Calculated properties

Within DFT-r2SCAN, SrZrSi3O9 (P-6c2) is found to have a ν of the strongest IR band of 925 cm⁻¹, a maximum IR mode intensity of 3411 km/mol, a ΣI_IR of 12122 km/mol and a frequency of the highest polar LO mode of 1123 cm⁻¹. Within DFT-r2SCAN, SrLa2F8 (Cm) is found to have a ν of the strongest IR band of 249 cm⁻¹, a maximum IR mode intensity of 688 km/mol, a ΣI_IR of 3187 km/mol and a frequency of the highest polar LO mode of 457 cm⁻¹. BaYMgNbO6 (P1) was studied in DFT-r2SCAN, where its ν of the strongest IR band equals 283 cm⁻¹, its maximum IR mode intensity equals 1420 km/mol, its ΣI_IR equals 10028 km/mol and its frequency of the highest polar LO mode equals 760 cm⁻¹. Within r2SCAN+U and HSE06, CaNiSi2O6 clinopyroxene is found to have a ν of the strongest IR band of 873 cm⁻¹, a maximum IR mode intensity of 1068 km/mol, a ΣI_IR of 7010 km/mol and a frequency of the highest polar LO mode of 1128 cm⁻¹. Within r2SCAN+U and HSE06, Mn2VSbO6 (P21/c) is found to have a ν of the strongest IR band of 426 cm⁻¹, a maximum IR mode intensity of 1105 km/mol, a ΣI_IR of 8336 km/mol and a frequency of the highest polar LO mode of 751 cm⁻¹. Within DFT-r2SCAN, Ta2O5 (Cm) is found to have a ν of the strongest IR band of 342 cm⁻¹, a maximum IR mode intensity of 1082 km/mol, a ΣI_IR of 10919 km/mol and a frequency of the highest polar LO mode of 954 cm⁻¹. Within r2SCAN+rVV10 and r2SCAN, orthorhombic digallium triselenide is found to have a ν of the strongest IR band of 207 cm⁻¹, a maximum IR mode intensity of 351 km/mol, a ΣI_IR of 1024 km/mol and a frequency of the highest polar LO mode of 306 cm⁻¹. Within r2SCAN+U and HSE06, LiCoF4 (P2_1/c) is found to have a ν of the strongest IR band of 357 cm⁻¹, a maximum IR mode intensity of 354 km/mol, a ΣI_IR of 2071 km/mol and a frequency of the highest polar LO mode of 683 cm⁻¹. zirconium triselenide (P2_1/m) was studied in r2SCAN+rVV10 and r2SCAN, where its ν of the strongest IR band equals 189 cm⁻¹, its maximum IR mode intensity equals 468 km/mol, its ΣI_IR equals 671 km/mol and its frequency of the highest polar LO mode equals 306 cm⁻¹. YGaS3 (Ama2) was studied in r2SCAN+rVV10 and r2SCAN, where its ν of the strongest IR band equals 236 cm⁻¹, its maximum IR mode intensity equals 402 km/mol, its ΣI_IR equals 2040 km/mol and its frequency of the highest polar LO mode equals 428 cm⁻¹. GaVO3 (P63/mmc) was studied in r2SCAN+U and HSE06, where its ν of the strongest IR band equals 427 cm⁻¹, its maximum IR mode intensity equals 2027 km/mol, its ΣI_IR equals 3902 km/mol and its frequency of the highest polar LO mode equals 761 cm⁻¹. Within DFT-r2SCAN, Ba2CaPd3O6 (Fmmm) is found to have a ν of the strongest IR band of 512 cm⁻¹, a maximum IR mode intensity of 1351 km/mol, a ΣI_IR of 5706 km/mol and a frequency of the highest polar LO mode of 591 cm⁻¹. MgMn3O7 (R-3) was studied in r2SCAN+U and HSE06, where its ν of the strongest IR band equals 452 cm⁻¹, its maximum IR mode intensity equals 4686 km/mol, its ΣI_IR equals 10323 km/mol and its frequency of the highest polar LO mode equals 748 cm⁻¹. BTO (C222_1) was studied in DFT-r2SCAN, where its ν of the strongest IR band equals 107 cm⁻¹, its maximum IR mode intensity equals 865 km/mol, its ΣI_IR equals 7984 km/mol and its frequency of the highest polar LO mode equals 780 cm⁻¹. K3(CO3)F (R-3c) was studied in DFT-r2SCAN, where its ν of the strongest IR band equals 1382 cm⁻¹, its maximum IR mode intensity equals 2453 km/mol, its ΣI_IR equals 3308 km/mol and its frequency of the highest polar LO mode equals 1459 cm⁻¹. Within r2SCAN+rVV10 and r2SCAN, MgGa2Te4 (I-42m) is found to have a ν of the strongest IR band of 180 cm⁻¹, a maximum IR mode intensity of 556 km/mol, a ΣI_IR of 1357 km/mol and a frequency of the highest polar LO mode of 273 cm⁻¹.